Calculated properties

Crystal & Symmetry & System & Theory & (0001) out-of-plane strain [%] \\
\hline
pyrargyrite Ag$_3$SbS$_3$ & #161 & biaxially strained by -1.2% in the (0001) plane & LDA & 2.099 \\
MnNiP & P-62m & +1.6% biaxial strain in the (0001) plane & PBE & -1.743 \\
NiIrCo$_2$As$_2$ & #189 & biaxially strained by +2% in the (0001) plane & PBE & -3.963 \\
ordered Ga$_{0.5}$Al$_{0.5}$As & #156 & biaxially strained by -0.75% in the (0001) plane & PBEsol & 0.352 \\
SnCSi$_6$ & #160 & biaxially strained by +1% in the (0001) plane & PBE & -0.491 \\
ordered Sn$_{0.5}$Ge$_{0.5}$ & #160 & biaxially strained by +1.5% in the (0001) plane & PBEsol & -0.961 \\
tsumoite (BiTe) & - & biaxially strained by +1.6% in the (0001) plane & PBE+D3(BJ) & -1.809 \\
GaAlAsSb & R3m & +0.8% biaxial strain in the (0001) plane & PBEsol & -0.433 \\
delta′-NbN & - & biaxially strained by +0.5% in the (0001) plane & PBEsol & -0.272 \\
Hf$_3$Te$_4$ & #166 & biaxially strained by +1.5% in the (0001) plane & PBE+D3(BJ) & -0.616 \\
W$_3$NbS$_8$ & #187 & biaxially strained by -1.2% in the (0001) plane & PBE+D3(BJ) & 0.337 \\
ordered InAl$_{0.5}$Ga$_{0.5}$O$_3$ & #146 & biaxially strained by -2% in the (0001) plane & PBE & 1.543 \\